1. CdSiN2 (I-42d), -0.75% biaxial strain in the (001) plane: vdW-DF2 theoretical Eg 1.49 eV
2. H6O2ICl (R3m), -3% (0001) biaxial strain, out-of-plane dimension fixed: HSE12s theoretical Eg 5.70 eV
3. BaMgZnGa2 (F222): PBEsol theoretical Eg 0.00 eV
4. Ti4AuIn3 (P4/mmm), with the lattice vectors of Zr4AuIn3: HSE06 theoretical Eg 0.00 eV
5. AsSe2 (P21): HSE06+D3(BJ) theoretical Eg 1.41 eV
6. MgSc2Cd (Fm-3m), with the lattice vectors of MgSc2In: MS-PBEl theoretical Eg 0.00 eV
7. Pt5RuGe2Si (Amm2): LDA theoretical Eg 0.00 eV
8. InAsS3 (Cmc21): r2SCAN+rVV10 theoretical Eg 1.11 eV
9. MgScNO (P4/mmm): HSE12s theoretical Eg 2.23 eV
10. Pd5Pt (P4/mmm): TPSS theoretical Eg 0.00 eV
11. InAlPAs (R3m), +1% (0001) biaxial strain, out-of-plane dimension fixed: N12 theoretical Eg 1.35 eV
12. BiSAt (P21/m): r2SCAN+D3(BJ) theoretical Eg 1.62 eV
13. A15 V3Ga (Pm-3n), with the lattice vectors of V3Al: AM05 theoretical Eg 0.00 eV [expt.: unstrained V3Ga (β, Cr3Si type, Pm-3n): band gap = 0 eV (a metal, no gap)]
14. In2Ga3As5 (I-4m2): HSE06 theoretical Eg 0.78 eV [expt.: Ga0.6In0.4As (alloy, F-43m): band gap = 0.9 eV (polycrystal, direct, n-type, extrapolated to 0 K, optical absorption)]
15. RbNa2CuS2 (I4/mmm): optB86b-vdW theoretical Eg 1.93 eV
16. NaLi2YAs2 (P-3m1): r2SCAN theoretical Eg 0.68 eV